formula & space group & case & method & remark & result & experimental value \\
\hline
BaMnTeO6 & No. 149 & temperature: 300, mass of: Ba, mass: 40.0 & Boltzmann equation in the hybrid HSE06, with Ba's mass set to 40 & without scattering by spins & HSE06 Boltzmann-transport mean phonon thermal conductivity at 300 K with mass substitution on one element 10.51 W m⁻¹ K⁻¹; largest eigenvalue of the κl tensor at 300 K (Peierls–Boltzmann equation, HSE06, mass of one species rescaled) 13.47 W m⁻¹ K⁻¹; phonon thermal conductivity κph in the lowest-κ direction at 300 K, from the Boltzmann equation with the HSE06 hybrid functional and a modified mass for one element 4.59 W m⁻¹ K⁻¹; κL,max/κL,min at 300 K (HSE06 phonon BTE, mass of one element altered) 2.94; average isotopically pure lattice thermal conductivity at 300 K (BTE, HSE06, atomic mass of one element changed) 10.63 W m⁻¹ K⁻¹; HSE06 phonon BTE thermal conductivity in the a direction at 300 K with a modified mass for one atomic species 13.47 W m⁻¹ K⁻¹ & - \\
Ti2NbBi & No. 123 & - & r2SCAN, from the Fermi surface & - & mean plasma energy ħω_p 3.87 eV & - \\
CsUNbO6 & No. 14 & - & r2SCAN & - & bulk modulus K 34 GPa & - \\
orthorhombic LiGaS2 & - & - & r2SCAN & - & density 2.91 g cm⁻³; decomposition energy (negative if stable) -103 meV per atom; cohesive energy (E_coh) 3.76 eV atom⁻¹ & density = 2.94 g/cm³ (calculated X-ray density) \\
Sr4As2O & No. 139 & - & r2SCANh & - & static εr 32.4 & - \\
Zn3BeTe4(210) slab & No. 215 & - & r2SCAN & - & specific surface energy 0.44 J/m² & - \\
ErGeH & No. 63 & - & r2SCAN+rVV10 & - & mean atomic volume 14.7 Å³ per atom & - \\
orthorhombic Sr2Ge & Pnma & - & optB86b-vdW & - & density 4.18 g cm⁻³; decomposition energy (negative if stable) -52 meV per atom & - \\
BaSi6N8(310) slab & No. 44 & - & r2SCAN & - & specific surface energy 2.22 J/m² & - \\
Co5GaB2 & No. 71 & - & r2SCAN & - & density 8.13 g cm⁻³; decomposition energy (negative if stable) 76 meV per atom; cohesive energy (E_coh) 4.97 eV atom⁻¹; density of states at the Fermi level 0.44 per eV per atom & - \\
TiTaMo & No. 107 & - & r2SCAN & - & calculated energy band gap 0.00 eV & - \\
trirutile-type Li2GeF6 & - & - & r2SCAN0 & - & calculated smallest valence-to-conduction band separation at the same k-point 10.54 eV; density 3.74 g cm⁻³; decomposition energy (negative if stable) -70 meV per atom & - \\
Fe2Co3Ge & No. 164 & - & r2SCAN & - & magnetic moment 1.83 μB/atom & - \\
Hf2ZrO & No. 65 & - & r2SCAN & - & density 11.12 g cm⁻³; decomposition energy (negative if stable) 15 meV per atom; cohesive energy (E_coh) 6.78 eV atom⁻¹; density of states at the Fermi level 0.43 per eV per atom & - \\
gamma-Ca2GeO4 & - & - & HSE06 & - & calculated smallest valence-to-conduction band separation at the same k-point 5.54 eV; calculated band gap in the presence of spin-orbit coupling 5.44 eV & - \\
Ba2Ta3O9 & P-3m1 & - & r2SCAN & - & mean atomic volume 14.0 Å³ per atom & - \\